DFT results

| Crystal | System | Functional | Remark | Principal ¹¹B hyperfine value (smallest in size) [MHz] | Principal ¹¹B hyperfine value (middle in size) [MHz] | Principal ¹¹B hyperfine value (largest in size) [MHz] | Core-polarization part of the isotropic ¹¹B hyperfine coupling [MHz] |
|---|---|---|---|---|---|---|---|
| h-BN | B-on-N antisite neighboring a C atom occupying a N lattice site, at the measured lattice, charge 0, spin 1/2, about C1 symmetry, nucleus: B with 3 B at 1.59 to 1.76 Å and 1 C at 1.87 Å, part of the defect and with the most spin | HSE06 | in a test radical the isotropic part was over 25% off the all-electron value | -10.6 | -12.8 | 69.6 | -35.6 |